Calculated properties

| Crystal | Symmetry | System | Method | Remark | Result |
|---|---|---|---|---|---|
| SrMg$_{2}$InSn | I4mm | - | DFT (PBEsol) | - | cell volume per atom 27.3 Å^3/atom |
| (001) ScInZnSe$_{3}$ surface | P2$_{1}$/m | film 9.7 angstroms in thickness | WC | - | ionization potential 5.17 eV |
| TiWPt$_{2}$Al$_{4}$ | Pmm2 | Pb incorporated on the Al sublattice (site 2 of 4), 1 in every 16 substituted | DFT (r2SCAN) | - | substitution energy 2.69 eV |
| Zr$_{4}$FeAg | P4/mcc | - | EAM (force field) | doubtful: it relaxed to a cell whose proportions differ from the given one's by over 8% | bulk modulus K 111 GPa |
| Nb$_{2}$VO$_{6}$ | C2/m | - | hybrid DFT (HSE06) | - | formation energy -2.77 eV per atom |
| LaMn$_{2}$Al$_{2}$C | P4/mmm | neutral Mn-site vacancy, 24-atom simulation cell, with respect to the elemental phases | mBEEF | doubtful: it includes the strain energy of another functional's geometry | E$_{form}$ 1.44 eV |
| Nb$_{7}$Ir$_{6}$ | R-3m | neutral N interstitial, 52-atom supercell | MS-B86bl | - | density of states within about 0.4 eV of the Fermi energy 0.780 states/eV per atom |
| Li2NiO2 | P-3m1 | (0001) surface, 4.9 Å film | LDA+U+SOC | - | max. atomic spin moment m$_{s}$ 1.667 Bohr magnetons; maximum magnitude of the site-projected orbital moment 0.222 Bohr magnetons |
| 9M-barium iridate | - | In incorporated on the Ir sublattice (site 3 of 4), 1 in every 6 substituted | DFT (PBEsol) | - | density of states within about 0.4 eV of the Fermi energy 0.468 states/eV per atom; spin polarisation of the electronic states near the Fermi level -10.26 %; net magnetic moment of the simulation cell (spin only) 2.28 Bohr magnetons; max. atomic spin moment m$_{s}$ 0.590 Bohr magnetons |
| SrMnIrP$_{2}$ | I-4m2 | - | DFT (PBEsol) | - | minimum optical phonon frequency ω$_{min}$ at the Γ point (imaginary modes negative) 102.5 cm⁻¹ |
| Sc$_{4}$AuZn$_{3}$ | P4/mmm | Li incorporated on the Zn sublattice (site 3 of 3), 1 in every 12 substituted | hybrid DFT (HSE06) | - | substitution energy 0.90 eV |
| YTe2 | P4/nmm | neutral N interstitial, 24-atom cell | vdW-DF-C09 | doubtful | density of states within about 0.4 eV of the Fermi energy 0.413 states/eV per atom |